{"compound": "Zn4As2Se", "space_group": "I-42d", "system": "substitutional Cu impurity at the Zn site", "method": "the study of a defect (r2SCAN+rVV10, against HSE06's band edges, with one trapped carrier's self-interaction removed)", "defect's formation energy in mid-gap, under the growth that favours it [eV]": 1.05}
{"compound": "Be3SeS2", "space_group": "Pmc21", "system": "N on Se's site", "method": "the study of a defect (r2SCAN, against HSE06's band edges)", "defect's formation energy in mid-gap, under the growth that favours it [eV]": 0.01}
{"compound": "Y2CF2", "space_group": "P-3m1", "system": "H at an interstitial site", "method": "the study of a defect (r2SCAN, against HSE06's band edges)", "defect's formation energy in mid-gap, under the growth that favours it [eV]": 0.27}
{"compound": "NaInSi2P4", "space_group": "I-4", "system": "Al on Si's site", "method": "the study of a defect (r2SCAN, against HSE06's band edges)", "defect's formation energy in mid-gap, under the growth that favours it [eV]": 0.25}
{"compound": "SrSc2Se4", "space_group": "P2/m", "system": "substitutional Te impurity at the Sr site", "method": "the study of a defect (r2SCAN, against HSE06's band edges)", "defect's formation energy in mid-gap, under the growth that favours it [eV]": 1.09}
{"compound": "wurtzite beryllium telluride", "space_group": "P6_3mc", "system": "H at an interstitial site", "method": "the study of a defect (r2SCAN+rVV10, against HSE06's band edges)", "defect's formation energy in mid-gap, under the growth that favours it [eV]": 1.61}
{"compound": "CuZn2GaTe4", "space_group": "P2221", "system": "interstitial H", "method": "the study of a defect (r2SCAN, against HSE06's band edges)", "defect's formation energy in mid-gap, under the growth that favours it [eV]": 1.93}
{"compound": "SbS2", "space_group": "C2/m", "system": "H at an interstitial site", "method": "the study of a defect (r2SCAN+rVV10, against HSE06's band edges)", "defect's formation energy in mid-gap, under the growth that favours it [eV]": 1.02}
{"compound": "Mg5Zn2O7", "space_group": "C2/m", "system": "F at an interstitial site", "method": "the study of a defect (r2SCAN, against HSE06's band edges)", "defect's formation energy in mid-gap, under the growth that favours it [eV]": 4.59, "mid-gap cost of interstitial F from its element [eV]": 1.26}
{"compound": "K2PbSnIBrCl4", "space_group": "P-1", "system": "substitutional S impurity at the Cl site", "method": "the study of a defect (r2SCAN+rVV10, against HSE06's band edges, with one trapped carrier's self-interaction removed)", "defect's formation energy in mid-gap, under the growth that favours it [eV]": 0.39}
{"compound": "MgBe2Te2Se", "space_group": "P3m1", "system": "interstitial H", "method": "the study of a defect (r2SCAN+rVV10, against HSE06's band edges)", "defect's formation energy in mid-gap, under the growth that favours it [eV]": 1.38}
{"compound": "LiAgSiS3", "space_group": "C2221", "system": "P on S's site", "method": "the study of a defect (r2SCAN+rVV10, against HSE06's band edges, with one trapped carrier's self-interaction removed)", "defect's formation energy in mid-gap, under the growth that favours it [eV]": 1.00, "peak energy of the acceptor's emission [eV]": 2.02}
{"compound": "cubic Sc2O3", "space_group": "Ia-3", "system": "interstitial Cl", "method": "the study of a defect (r2SCAN, against HSE06's band edges)", "defect's formation energy in mid-gap, under the growth that favours it [eV]": 4.54, "mid-gap cost of interstitial Cl from its element [eV]": 3.34}
{"compound": "GeSi5C6", "space_group": "P3m1", "system": "interstitial H", "method": "the study of a defect (r2SCAN+rVV10, against HSE06's band edges)", "defect's formation energy in mid-gap, under the growth that favours it [eV]": 2.85, "formation energy of interstitial H⁺ at the valence-band top [eV]": 1.54}
{"compound": "t-zirconium oxide", "system": "Cu at an interstitial site", "method": "the study of a defect (r2SCAN, against HSE06's band edges)", "defect's formation energy in mid-gap, under the growth that favours it [eV]": 2.88, "mid-gap cost of interstitial Cu from its element [eV]": 2.88}
{"compound": "chalcopyrite MgSnAs2", "space_group": "I-42d", "system": "interstitial H", "method": "the study of a defect (r2SCAN+rVV10, against HSE06's band edges)", "defect's formation energy in mid-gap, under the growth that favours it [eV]": 1.44}
{"compound": "barium monoxide (BaO)", "space_group": "P6_3/mmc", "system": "substitutional K impurity at the Ba site", "method": "the study of a defect (r2SCAN, against HSE06's band edges, with one trapped carrier's self-interaction removed)", "defect's formation energy in mid-gap, under the growth that favours it [eV]": -0.46}
{"compound": "ordered CsTe0.75Se0.25", "space_group": "P2/m", "system": "H at an interstitial site", "method": "the study of a defect (r2SCAN+rVV10, against HSE06's band edges)", "defect's formation energy in mid-gap, under the growth that favours it [eV]": 0.48, "formation energy of interstitial H⁺ at the valence-band top [eV]": 1.02}
{"compound": "Sr2BeS3", "space_group": "Pnma", "system": "substitutional vanadium impurity at the Sr site", "method": "the study of a defect (r2SCAN, against HSE06's band edges)", "defect's formation energy in mid-gap, under the growth that favours it [eV]": 1.04}
{"compound": "Ga2BAs3", "space_group": "Cc", "system": "H at an interstitial site", "method": "the study of a defect (r2SCAN, against HSE06's band edges)", "defect's formation energy in mid-gap, under the growth that favours it [eV]": 1.86}
{"compound": "gallium sesquisulfide (Ga2S3)", "space_group": "Cmc2_1", "system": "substitutional P impurity at the S site", "method": "the study of a defect (r2SCAN, against HSE06's band edges)", "defect's formation energy in mid-gap, under the growth that favours it [eV]": 0.80}
{"compound": "wurtzite boron phosphide", "system": "H at an interstitial site", "method": "the study of a defect (r2SCAN+rVV10, against HSE06's band edges)", "defect's formation energy in mid-gap, under the growth that favours it [eV]": 3.36}
{"compound": "yttrium dioxymonocyanamide (Y2O2(CN2))", "space_group": "P-3m1", "system": "substitutional F impurity at the O site", "method": "the study of a defect (r2SCAN, against HSE06's band edges)", "defect's formation energy in mid-gap, under the growth that favours it [eV]": -0.15}
{"compound": "GaTeI", "space_group": "Pnma", "system": "substitutional Zn impurity at the Ga site", "method": "the study of a defect (r2SCAN+rVV10, against HSE06's band edges, with one trapped carrier's self-interaction removed)", "defect's formation energy in mid-gap, under the growth that favours it [eV]": 0.25, "peak energy of the acceptor's emission [eV]": 1.28}